Calculated properties

crystal & symmetry & case & functional & average distance from each atom to its closest neighbor [Å] & geometric slab thickness excluding atomic radii [Å] & shortest interatomic distance d_min [Å] \\
\hline
tetragonal MoCoNi2 & I4/mmm & (100) facet, 8.7 Å film & r2SCAN & 2.420 & 6.872 & 2.353 \\